Simulation summary

Q: What does r2SCAN give for the (100) surface of Ba4SrCa4 (space group I4/mmm, tetragonal) (Ba-terminated, with 2 Ca beneath)?
A: The surface energy per unit area is 0.43 J/m².

Task: estimate the r2SCAN result for the (101) surface of HfVGe (space group I4/mmm) (ending in half a plane of V over Hf).
Answer: surface energy per unit area 2.61 J/m²

Q: What does r2SCAN give for the (10-1) surface of SrMg3Ga (space group P2_1/m, monoclinic) (Sr-terminated, with Mg beneath)?
A: The surface energy per unit area is 0.74 J/m².

Task: estimate the r2SCAN result for the (001) surface of La5Ru2 (space group C2/c, monoclinic) (terminated by a half layer of La, with La and La beneath).
Answer: surface energy per unit area 0.86 J/m²